Rb<sub>2</sub>WO<sub>4</sub> (rubidium tungsten oxide) [C2/m] / r2SCAN+rVV10 / net magnetic moment: 0.00 μB/atom
Ca<sub>3</sub>P<sub>3</sub>N<sub>7</sub> [P2/c] / r2SCAN / net magnetic moment: 0.00 μB/atom
intermetallic Ti<sub>8</sub>FeRh<sub>3</sub> [P4/mmm] / r2SCAN (remark: the magnetic order is undecided) / net magnetic moment: 0.01 μB/atom
Tl$_{4}$HgSmLi$_{4}$ [No. 83] / r2SCAN (remark: 4f moments left out) / net magnetic moment: 0.00 μB/atom
Sr2CoO2Cl2 [I4/mmm] / r2SCAN+U / net magnetic moment: 0.00 μB/atom
MnBeP [Pnma] / r2SCAN / net magnetic moment: 0.00 μB/atom
half-Heusler RhTiSb [F-43m] / r2SCAN+rVV10 / net magnetic moment: 0.00 μB/atom
C<sub>2</sub>SF<sub>6</sub> [P2<sub>1</sub>/m] / r2SCAN+D4 / net magnetic moment: 0.00 μB/atom
Mn<sub>3</sub>Rh<sub>4</sub>Sb<sub>3</sub> (manganese rhodium antimonide) [Imm2] / r2SCAN+rVV10 / net magnetic moment: 1.25 μB/atom
Rb<sub>2</sub>KTaSe<sub>4</sub> (rubidium potassium tantalum selenide) [Fddd] / r2SCAN / net magnetic moment: 0.00 μB/atom
KNa<sub>2</sub>Zn<sub>3</sub>Sb<sub>3</sub> (potassium sodium zinc antimonide) [P-6m2] / HSEsol / net magnetic moment: 0.00 μB/atom
ZrNiB4 [Cmmm] / r2SCAN / net magnetic moment: 0.00 μB/atom
SrBeO<sub>4</sub>H<sub>4</sub> [Cc] / r2SCAN+rVV10 / net magnetic moment: 0.00 μB/atom
Ba2AcBiO6 [R-3] / r2SCAN / net magnetic moment: 0.00 μB/atom
SrCs<sub>2</sub>ICl<sub>3</sub> [Pnma] / r2SCAN+rVV10 / net magnetic moment: 0.00 μB/atom
CeTa<sub>3</sub>PtB<sub>4</sub> (cerium tantalum platinum boride) [Imm2] / PBE / net magnetic moment: 0.00 μB/atom